| Compound | System | Functional | Remark | Adsorption energy, negative when adsorption is favourable [eV] |
|---|---|---|---|---|
| RuO4 on dehydrated amorphous SiO2 with strained, exposed Si and 1.4 free OH/nm² | coverage 0.69 per nm², intact | CCSD(T)-corrected RPA+rSE//r²SCAN+rVV10 | not checked against measurements; one small patch, and a learned potential made the glass; the surface is metastable, as it has a lower form | -0.70 |